- clean (100) face of TiN versus amorphous Si3N4 carrying 4.3 NH2 and 4.3 NH groups per square nanometer, initial uptake of tricarbonyl(trimethylenemethane)ruthenium after the inhibitor butylamine (100 Pa; a full layer wherever it stays), precursor gas at 10 Pa: transition-state theory on optB88-vdW//r²SCAN+rVV10 (no better than guessing on published processes) (remark: r2SCAN+rVV10 missed its lab check on sticking probabilities; first steps on ideal surfaces, not a film's selectivity; one patch of a glass that a learned potential made; the slab has a lower form; this approach missed its lab check on selectivity; uptake on Si3N4 is rough; uptake on TiN(100) may be too low) log10 of the uptake rate ratio, TiN(100) versus Si3N4, 150 °C -39.1, log10 of the uptake rate ratio, TiN(100) versus Si3N4, 250 °C -31.6
- interstitial H in amorphous In-Ga-O with an In/Ga atomic ratio of 1/5, 180-atom model no. 8, E_F = E_CBM, chemical potential from ½H2: HISS (remark: a learned potential made the glass; the activation energy is too high, to judge by measurements) combined formation (lowest) and long-range migration energy, E_f + E_b, in the +1 charge state 1.21 eV
- the gas-phase ion-pair formation e⁻ + Mo(PF3) → Mo⁺ + PF3⁻ + e⁻: ωB97M-V//ωB97X-D3(BJ) (remark: not checked against measurements; a ground state's spin is unsure) 0 K thermochemical limit for the reaction 7.32 eV
- reaction CoCp(CO)2* → Co(cyclo[CCHCHCHCH])(CO)2* + H* on Si-terminated CoSi2(111): harmonic transition-state theory on optB88-vdW//rev-vdW-DF2 (remark: the same calculation in rev-vdW-DF2 missed its lab check on barriers) log10(k_f/s⁻¹) at 200 °C 3.8, log10(k_f/s⁻¹) at 300 °C 5.3, log10(k_f/s⁻¹) at 400 °C 6.4, 300 °C reverse rate constant per site at unit coverages, log10(k/s⁻¹) 4.4, log10 of the probability of reaction per surface impingement from the gas at 300 °C -2.0